Calculated properties

Formula & Case & Method & Remark & Result \\
\hline
polar o-ZrO$_2$ with 3.12% of the cations replaced by Ba and 1.56% of the O sites left vacant as compensation & (001) epitaxial film, biaxial strain of +1%, alloy modelled by one Zr$_{31}$BaO$_{63}$ SQS, spatially uniform switching by oxygen transit through the metal planes, via Pbcm & r²SCAN & not checked against measurements & energy barrier for polarization reversal 145.2 meV per formula unit; ΔE(reversed − initial), same dopant site occupancy 0.0 meV per formula unit; P$_s$ = ΔP/2 along the c axis 66.9 μC/cm2 \\
tin-doped HfO$_2$ in the polar Pca2_1 phase, Sn on 12.5% of cation sites & zero external stress, one special quasi-random Hf$_{28}$Sn$_4$O$_{64}$ cell, domain-wall-free switching with interchange of the spacer and polar layers & r²SCAN & not checked against measurements & energy barrier for polarization reversal 25.5 meV per formula unit; ΔE(reversed − initial), same dopant site occupancy 0.2 meV per formula unit; P$_s$ = ΔP/2 along the c axis 46.7 μC/cm2 \\
polar orthorhombic (Pca21) Hf0.5Zr0.5O2 with Ge on 6.25% of the cation sites & (001) film at -3% biaxial strain, one quasi-random Hf15Zr15Ge2O64 cell, uniform polarization reversal with oxygen crossing the cation planes, through Pbcm & GGA-PBEsol & not checked against measurements & energy barrier for polarization reversal 112.6 meV per formula unit; ΔE(reversed − initial), same dopant site occupancy 1.5 meV per formula unit; P$_s$ = ΔP/2 along the c axis 72.0 μC/cm2 \\
silicon-doped HfO$_2$ in the polar Pca2_1 phase, Si on 6.25% of cation sites & (111) film, biaxial strain ε = 0%, one Hf$_{30}$Si$_2$O$_{64}$ quasirandom cell, lowest-lying unconstrained +P to −P path found, 32 f.u. & HSE06 on r²SCAN+rVV10 geometries & not checked against measurements & energy barrier for polarization reversal 15.7 meV per formula unit \\
polar o-Hf$_{0.5}$Zr$_{0.5}$O$_2$ with 6.25% of the cations replaced by B and 1.56% of the O sites left vacant as compensation & zero stress, single Hf$_{15}$Zr$_{15}$B$_2$O$_{63}$ SQS, homogeneous polarization switching via the tetragonal phase & r²SCAN+rVV10 & not checked against measurements; the tetragonal structure is distorted & energy barrier for polarization reversal 93.1 meV per formula unit; ΔE(reversed − initial), same dopant site occupancy 14.0 meV per formula unit; P$_s$ = ΔP/2 along the c axis 45.9 μC/cm2 \\
polar orthorhombic (Pca21) Hf0.5Zr0.5O2 with La on 6.25% of the cation sites and compensating vacancies on 1.56% of the O sites & (111) film at +1% biaxial strain, one quasi-random Hf15Zr15La2O63 cell, uniform polarization reversal with oxygen crossing the cation planes, through Pbcm & r²SCAN & not checked against measurements & energy barrier for polarization reversal 151.5 meV per formula unit; ΔE(reversed − initial), same dopant site occupancy 2.9 meV per formula unit; P$_s$ = ΔP/2 along the c axis 68.3 μC/cm2 \\
wurtzite AlN doped with In (8.33% of all cation sites), with the dopants restricted to alternating c-planes & unstressed, Al$_{44}$In$_4$N$_{48}$ simulation cell, collective (uniform) polarization switching through a layered hexagonal intermediate structure & r²SCAN & not checked against measurements & energy barrier for polarization reversal 291.0 meV per formula unit; ΔE(reversed − initial), same dopant site occupancy 0.0 meV per formula unit; P$_s$ = ΔP/2 along the c axis 132.5 μC/cm2 \\
wurtzite AlN with Mg on 4.17% of the cation sites and Si on 4.17% of the cation sites & stress-free, one quasi-random Al44Mg2Si2N48 cell, uniform polarization reversal through the layered hexagonal structure & HSE06 on r²SCAN+rVV10 geometries & not checked against measurements & energy barrier for polarization reversal 229.3 meV per formula unit \\
polar orthorhombic (Pca21) ZrO2 with Ni on 9.38% of the cation sites and compensating vacancies on 4.69% of the O sites & stress-free, one quasi-random Zr29Ni3O61 cell, uniform polarization reversal through the tetragonal structure & GGA-PBEsol & not checked against measurements; probably an upper bound & energy barrier for polarization reversal 17.2 meV per formula unit \\
Al/Ta co-substituted Pca2₁ ZrO$_2$ (Al on 6.25% of cation sites, Ta on 6.25% of cation sites) & zero external stress, one special quasi-random Zr$_{28}$Al$_2$Ta$_2$O$_{64}$ cell, domain-wall-free switching with interchange of the spacer and polar layers & r²SCAN+rVV10 & not checked against measurements; the band's highest image may be no saddle; another path to the same state is lower & energy barrier for polarization reversal 60.0 meV per formula unit \\
Y/Ta co-substituted Pca2₁ ZrO$_2$ (Y on 6.25% of cation sites, Ta on 6.25% of cation sites) & (001) film, biaxial strain ε = 0%, one Zr$_{28}$Y$_2$Ta$_2$O$_{64}$ quasirandom cell, lowest-lying unconstrained +P to −P path found, 32 f.u. & HSE06 on r²SCAN+rVV10 geometries & not checked against measurements; its saddle is one of uniform reversal & energy barrier for polarization reversal 31.3 meV per formula unit \\
silicon-doped ZrO$_2$ in the polar Pca2_1 phase, Si on 3.12% of cation sites & no applied stress, one quasirandom Zr$_{31}$SiO$_{64}$ supercell, lowest-energy route found for polarity inversion of 32 f.u., path unconstrained & LDA & not checked against measurements; the path passes a structure below both polar states & energy barrier for polarization reversal 6.5 meV per formula unit \\
polar orthorhombic (Pca21) Hf0.5Zr0.5O2 with S on 3.12% of the anion sites & no applied stress, one quasirandom Hf$_{16}$Zr$_{16}$O$_{62}$S$_2$ supercell, lowest-energy route found for polarity inversion of 32 f.u., path unconstrained & LDA & not checked against measurements & energy barrier for polarization reversal 36.8 meV per formula unit \\
polar orthorhombic (Pca21) HfO2 with Ba on 3.12% of the cation sites and compensating vacancies on 1.56% of the O sites & (111) film at +2% biaxial strain, one quasi-random Hf31BaO63 cell, uniform polarization reversal with oxygen crossing the cation planes, through Pbcm & HSE06 on r²SCAN+rVV10 geometries & not checked against measurements & energy barrier for polarization reversal 194.7 meV per formula unit \\
wurtzite AlN with Sc on 41.7% of the cation sites & (0001) film at +2% biaxial strain, one quasi-random Al28Sc20N48 cell, lowest unconstrained path found for polarization reversal in 48 formula units & LDA & not checked against measurements & energy barrier for polarization reversal 15.2 meV per formula unit \\
polar orthorhombic HfO$_2$ whose cation sites are 12.5% Gd and 6.25% Ti, with 3.12% of the O sites vacant to compensate & no applied stress, one quasirandom Hf$_{26}$Gd$_4$Ti$_2$O$_{62}$ supercell, lowest-energy route found for polarity inversion of 32 f.u., path unconstrained & HSE06 on r²SCAN+rVV10 geometries & not checked against measurements; the polar phase is strongly distorted & energy barrier for polarization reversal 50.3 meV per formula unit \\
Ca/W co-substituted Pca2₁ Hf$_{0.5}$Zr$_{0.5}$O$_2$ (Ca on 6.25% of cation sites, W on 6.25% of cation sites) & no applied stress, one quasirandom Hf$_{14}$Zr$_{14}$Ca$_2$W$_2$O$_{64}$ supercell, lowest-energy route found for polarity inversion of 32 f.u., path unconstrained & r²SCAN+rVV10 & not checked against measurements & energy barrier for polarization reversal 24.4 meV per formula unit \\
hexagonal wurtzite Al$_{0.67}$Sc$_{0.33}$N having Mg on 6.25% of its cation sites and compensating vacancies on 2.08% of its N sites & no applied stress, one quasirandom Al$_{29}$Sc$_{16}$Mg$_3$N$_{47}$ supercell, lowest-energy route found for polarity inversion of 48 f.u., path unconstrained & r²SCAN & not checked against measurements & energy barrier for polarization reversal 70.0 meV per formula unit \\
polar orthorhombic Hf$_{0.5}$Zr$_{0.5}$O$_2$ whose cation sites are 6.25% Y and 3.12% Ti, with 1.56% of the O sites vacant to compensate & zero stress, single Zr$_{15}$Hf$_{14}$Y$_2$TiO$_{63}$ SQS, homogeneous polarization switching via the tetragonal phase & HSE06 on r²SCAN+rVV10 geometries & not checked against measurements & energy barrier for polarization reversal 34.3 meV per formula unit \\
polar o-HfO$_2$ with 6.25% of the cations replaced by Ba and 3.12% of the O sites left vacant as compensation & 0 GPa, one Hf$_{30}$Ba$_2$O$_{62}$ quasirandom supercell, spatially uniform +P to −P switching, cross-plane oxygen motion through Pbcm & GGA-PBEsol & not checked against measurements & energy barrier for polarization reversal 137.7 meV per formula unit; ΔE(reversed − initial), same dopant site occupancy 0.0 meV per formula unit; P$_s$ = ΔP/2 along the c axis 61.6 μC/cm2 \\
polar orthorhombic (Pca21) Hf0.5Zr0.5O2 with La on 6.25% of the cation sites and F on 3.12% of the anion sites & stress-free, one quasi-random Hf15Zr15La2O62F2 cell, uniform polarization reversal with the polar and spacer layers swapping roles & HSE06 on r²SCAN+rVV10 geometries & not checked against measurements; the band's highest image may be no saddle; may be too low, as this method's own top may lie elsewhere; another path to the same state is lower & energy barrier for polarization reversal 36.5 meV per formula unit \\
HfO$_2$, polar orthorhombic phase (Pca21) & (001)-oriented film under +1% epitaxial (biaxial) strain, coherent switching by the shift-across (SA) path through Pbcm & RPA@r²SCAN on r²SCAN+rVV10 geometries & not checked against measurements & energy barrier for polarization reversal 177.9 meV per formula unit \\
wurtzite Al0.75Sc0.25N with Zn on 8.33% of the cation sites and Si on 8.33% of the cation sites & stress-free, one quasi-random Al28Sc12Si4Zn4N48 cell, uniform polarization reversal through the layered hexagonal structure & GGA-PBEsol & not checked against measurements & energy barrier for polarization reversal 117.7 meV per formula unit; ΔE(reversed − initial), same dopant site occupancy 8.0 meV per formula unit; P$_s$ = ΔP/2 along the c axis 116.6 μC/cm2 \\
wurtzite GaN containing 16.7 at.% boron relative to total cations & (0001) film, biaxial strain ε = -3%, one Ga$_{40}$B$_8$N$_{48}$ quasirandom cell, lowest-lying unconstrained +P to −P path found, 48 f.u. & HSE06 on r²SCAN+rVV10 geometries & not checked against measurements & energy barrier for polarization reversal 107.7 meV per formula unit \\
wurtzite Al0.75Sc0.25N with Zn on 6.25% of the cation sites and compensating vacancies on 2.08% of the N sites & stress-free, one quasi-random Al33Sc12Zn3N47 cell, lowest unconstrained path found for polarization reversal in 48 formula units & GGA-PBEsol & not checked against measurements & energy barrier for polarization reversal 67.0 meV per formula unit \\
(Ca, Si)-codoped w-GaN with Ca on 4.17% and Si on 4.17% of cation sites & zero stress, single Ga$_{44}$Ca$_2$Si$_2$N$_{48}$ SQS, homogeneous polarization switching via the nonpolar h-BN-like phase & r²SCAN+rVV10 & not checked against measurements & energy barrier for polarization reversal 471.7 meV per formula unit; ΔE(reversed − initial), same dopant site occupancy 1.8 meV per formula unit; P$_s$ = ΔP/2 along the c axis 133.1 μC/cm2 \\
polar orthorhombic (Pca21) HfO2 with Gd on 6.25% of the cation sites and Ta on 6.25% of the cation sites & stress-free, one quasi-random Hf28Gd2Ta2O64 cell, uniform polarization reversal with oxygen crossing the cation planes, through Pbcm & HSE06 on r²SCAN+rVV10 geometries & not checked against measurements & energy barrier for polarization reversal 187.3 meV per formula unit \\
Y,F-codoped polar orthorhombic ZrO$_2$ (Pca2₁) with Y on 6.25% of cation sites and F on 3.12% of anion sites & 0 GPa, one Zr$_{30}$Y$_2$O$_{62}$F$_2$ quasirandom supercell, spatially uniform +P to −P switching, cross-plane oxygen motion through Pbcm & r²SCAN+rVV10 & not checked against measurements & energy barrier for polarization reversal 126.0 meV per formula unit; ΔE(reversed − initial), same dopant site occupancy 0.0 meV per formula unit; P$_s$ = ΔP/2 along the c axis 64.6 μC/cm2 \\
polar o-Hf$_{0.5}$Zr$_{0.5}$O$_2$ with 6.25% of the cations replaced by Gd and 1.56% of the O sites left vacant as compensation & (001) epitaxial film, biaxial strain of +1%, alloy modelled by one Hf$_{15}$Zr$_{15}$Gd$_2$O$_{63}$ SQS, spatially uniform switching by oxygen transit through the metal planes, via Pbcm & GGA-PBEsol & not checked against measurements & energy barrier for polarization reversal 149.3 meV per formula unit; ΔE(reversed − initial), same dopant site occupancy 4.0 meV per formula unit; P$_s$ = ΔP/2 along the c axis 67.1 μC/cm2 \\
wurtzite GaN containing 8.33 at.% scandium relative to total cations & (0001) film with ε$_{xx}$ = ε$_{yy}$ = -1% in the film plane, one Ga$_{44}$Sc$_4$N$_{48}$ SQS supercell, all dipoles reversed together via the layered hexagonal structure & LDA & not checked against measurements & energy barrier for polarization reversal 569.9 meV per formula unit; ΔE(reversed − initial), same dopant site occupancy -0.1 meV per formula unit \\
polar o-HfO$_2$ with 3.12% of the cations replaced by Mg and 1.56% of the O sites left vacant as compensation & (001) film, biaxial strain ε = -1%, one Hf$_{31}$MgO$_{63}$ quasirandom cell, lowest-lying unconstrained +P to −P path found, 32 f.u. & HSE06 on r²SCAN+rVV10 geometries & not checked against measurements; the path passes a structure below both polar states & energy barrier for polarization reversal 34.1 meV per formula unit \\
wurtzite AlN containing 8.33 at.% scandium relative to total cations & (0001) film with ε$_{xx}$ = ε$_{yy}$ = +2% in the film plane, one Al$_{44}$Sc$_4$N$_{48}$ SQS supercell, all dipoles reversed together via the layered hexagonal structure & LDA & not checked against measurements & energy barrier for polarization reversal 197.6 meV per formula unit; ΔE(reversed − initial), same dopant site occupancy 0.0 meV per formula unit \\